* AlH(N(CH3)2)2 adsorbed on Al-terminated NiAl(100): RPBE//rev-vdW-DF2 (remark: the same calculation in rev-vdW-DF2 missed its lab check) adsorption energy E$_{ads}$ (negative = bound) -1.95 eV, ΔE$_f$ [Al(s), CH$_4$(g), NH$_3$(g), H$_2$(g) reference] 2.61 eV
* β-Si3N4(0001) with 6.0 F and 6.0 NH per nm², ligand transfer F* + In(CH3)3 → CH3* + InF(CH3)2, which hands CH3 to a top Si atom (originally bonded to 3 N and 1 F), 1.50 nm² cell: transition-state theory on HSE06-D3(BJ)//r2SCAN+rVV10 (remark: r2SCAN+rVV10 missed its lab check on barriers; a higher saddle may lie on the way) log10(rate/s⁻¹) per free site, from the gas at 1 Torr and 150 °C -17.0, log10(rate/s⁻¹) per free site, from the gas at 1 Torr and 250 °C -14.0, log10(rate/s⁻¹) per free site, from the gas at 1 Torr and 350 °C -11.9, log10 of the rate coefficient in s⁻¹ for crossing the activation barrier from the adsorbed state, 150 °C -11.5, log10 of the rate coefficient in s⁻¹ for crossing the activation barrier from the adsorbed state, 250 °C -7.2, log10 of the rate coefficient in s⁻¹ for crossing the activation barrier from the adsorbed state, 350 °C -4.3